Simulation summary

Q: What does SOGGA give for Si(C) (next to 3 Ni and 6 Ti) in hexagonal TiNiC [P-62m] (1 in 9)?
A: The mean density of states in a window of roughly ±0.4 eV centred on E_F is 0.530 states/eV per atom.

Task: estimate the DFT (LDA) result for LaGa2 [Cmmm] (under -2.4% of biaxial strain in the (11-20) plane).
Answer: mean density of states in a window of roughly ±0.4 eV centred on E_F 0.657 states/eV per atom

Task: estimate the r²SCAN+D3(BJ)-ATM result for neutral Vac(Ti) (site 3 of 4) in rhombohedral Ti4VAl2C3 [R3m] (40-atom cell).
Answer: mean density of states in a window of roughly ±0.4 eV centred on E_F 0.367 states/eV per atom

Task: estimate the MS2 result for HfPtAl [P-62m] (remark: doubtful: the cells may differ in a second way, such as a distortion that only some of them made, so their differences needn't come from the stated change).
Answer: mean density of states in a window of roughly ±0.4 eV centred on E_F 0.337 states/eV per atom

Task: estimate the DFT-PBEsol result for neutral V(Zr) in tetragonal Hf3ZrC4 [P4/mmm] (32-atom cell).
Answer: mean density of states in a window of roughly ±0.4 eV centred on E_F 0.244 states/eV per atom

Task: estimate the DFT-HSE06 result for Mn(Fe) in trigonal FeCo3Ga2 [P-3m1] (16.7% Mn) (remark: doubtful: the cell isn't fully relaxed).
Answer: mean density of states in a window of roughly ±0.4 eV centred on E_F 0.255 states/eV per atom, spin polarisation in the vicinity of the Fermi level -14.43 %, net spin magnetization integrated over the cell 45.27 Bohr magnetons and highest spin moment of any atom 3.893 Bohr magnetons

Q: What does DFT-r2SCAN give for O substituting for N (next to 3 Nb and 3 Ta) in Ta2Nb3CN4 [P-6m2] (1 in 16)?
A: The mean density of states in a window of roughly ±0.4 eV centred on E_F is 0.255 states/eV per atom.

Q: What does DFT-r2SCAN give for La4Al2O [I4/mmm]?
A: The mean density of states in a window of roughly ±0.4 eV centred on E_F is 0.826 states/eV per atom, the G_VRH is 22.63 GPa, the isotropic Young's modulus in the Voigt–Reuss–Hill (VRH) scheme is 59.60 GPa, the second-order elastic constant C11 is 111.5 GPa, the second-order elastic constant C12 is 36.41 GPa and the second-order elastic constant C13 is 35.44 GPa.

Q: What does DFT-r2SCAN give for Nb(Zr) in tetragonal HfZrAg2 [P4mm] (25% Nb)?
A: The mean density of states in a window of roughly ±0.4 eV centred on E_F is 0.507 states/eV per atom.

Q: What does DFT-HSE06 give for LiRuPb2O6 [P21/c]?
A: The mean density of states in a window of roughly ±0.4 eV centred on E_F is 0.114 states/eV per atom, the spin polarisation in the vicinity of the Fermi level is -41.12 % and the highest spin moment of any atom is 1.469 Bohr magnetons.

Q: What does SCAN+rVV10 give for tetragonal ScPt6Al [P4/mmm]?
A: The mean density of states in a window of roughly ±0.4 eV centred on E_F is 0.520 states/eV per atom.

Q: What does DFT-PBEsol give for Pb(In) (6-fold site) in trigonal Pd2In3 [P-3m1] (1 in 18)?
A: The mean density of states in a window of roughly ±0.4 eV centred on E_F is 0.294 states/eV per atom.

Task: estimate the DFT-r2SCAN result for neutral V(Ru) (site 1 of 3) in tetragonal TiRu5Al4 [P4/mmm] (40-atom cell) (remark: doubtful).
Answer: mean density of states in a window of roughly ±0.4 eV centred on E_F 0.589 states/eV per atom

Q: What does DFT-r2SCAN give for orthorhombic Ti3FeN [Cmcm]?
A: The mean density of states in a window of roughly ±0.4 eV centred on E_F is 0.650 states/eV per atom.

Task: estimate the DFT-PBEsol result for Ti(Hf) (next to 9 Hf, 1 Pd and 4 Pt) in tetragonal Hf4PtPd [P4/mmm] (6.25% Ti).
Answer: mean density of states in a window of roughly ±0.4 eV centred on E_F 0.605 states/eV per atom

Q: What does AM05 give for Pd6Ge2S [P-62m]?
A: The mean density of states in a window of roughly ±0.4 eV centred on E_F is 0.370 states/eV per atom.

Task: estimate the DFT-PBEsol result for Nb(Sc) in cubic YScRhNi [F-43m] (1 in 8).
Answer: mean density of states in a window of roughly ±0.4 eV centred on E_F 0.678 states/eV per atom

Q: What does vdW-DF3-opt1 give for neutral C(i) in hexagonal Ti4SbN2S [P-6m2] (32-atom cell)?
A: The mean density of states in a window of roughly ±0.4 eV centred on E_F is 0.468 states/eV per atom.

Task: estimate the DFT-PBEsol result for a neutral C vacancy in Ti5CN4 [I4/mmm] (50-atom cell).
Answer: mean density of states in a window of roughly ±0.4 eV centred on E_F 0.390 states/eV per atom

Q: What does HISS give for cubic NbW2Mo [Fm-3m]?
A: The mean density of states in a window of roughly ±0.4 eV centred on E_F is 0.325 states/eV per atom, the G_VRH is 121.0 GPa, the isotropic Young's modulus in the Voigt–Reuss–Hill (VRH) scheme is 319.4 GPa, the second-order elastic constant C11 is 517.4 GPa, the second-order elastic constant C12 is 184.9 GPa and the second-order elastic constant C44 is 97.59 GPa.

Task: estimate the DFT-PBEsol result for orthorhombic La2Ni3ZnSi4 [C222].
Answer: mean density of states in a window of roughly ±0.4 eV centred on E_F 0.437 states/eV per atom

Q: What does DFT-PBEsol give for Au(Ni) (next to 4 Fe, 4 Ni and 4 Pt) in tetragonal MnFe2Pt2Ni5 [P4/mmm] (10% Au)?
A: The mean density of states in a window of roughly ±0.4 eV centred on E_F is 1.214 states/eV per atom, the spin polarisation in the vicinity of the Fermi level is -22.35 %, the net spin magnetization integrated over the cell is 22.97 Bohr magnetons and the highest spin moment of any atom is 3.142 Bohr magnetons.

Q: What does HSEsol give for Bi(Se) in trigonal NbSn4S8Se2 [P-3m1] (1 in 6) (remark: doubtful: the cells may differ in a second way, such as a distortion that only some of them made, so their differences needn't come from the stated change)?
A: The mean density of states in a window of roughly ±0.4 eV centred on E_F is 0.107 states/eV per atom.

Q: What does DFT-r2SCAN give for neutral Ti(Ta) (next to 12 Co and 4 Ta) in tetragonal TiTa3Co8 [P-4m2] (24-atom cell)?
A: The mean density of states in a window of roughly ±0.4 eV centred on E_F is 1.121 states/eV per atom, the spin polarisation in the vicinity of the Fermi level is 1.16 %, the net spin magnetization integrated over the cell is 21.39 Bohr magnetons and the highest spin moment of any atom is 1.478 Bohr magnetons.